DFT results

compound  case  theory  remark  result
rutile-structured TiO<sub>2</sub> with Ti-site co-substitution of 2 Ga and 1 W per 16-f.u. supercell  putative ground state (lowest found), stress-free, Fmm2  r2SCAN+rVV10  not checked against measurements  effective coordination number of Ga 6; largest deviation of Ga from its ideal lattice site 0.02 Å; average W bond length 1.913 Å; shortest bond distance involving tungsten 1.873 Å; effective coordination number of W 5.9; largest deviation of W from its ideal lattice site 0.05 Å
layered hexagonal (held flat) GaN with Zn on 8.33% of the cation sites and Ti on 8.33% of the cation sites  clamped to the wurtzite phase's (0001) plane at 0% biaxial strain, one quasi-random Ga40Zn4Ti4N48 cell  r2SCAN+rVV10  -  effective coordination number of Ga 3.1; average bond length of Ga 1.853 Å; effective coordination number of Zn 3.0; average bond length of Zn 1.896 Å; effective coordination number of Ti 3.6; average bond length of Ti 1.896 Å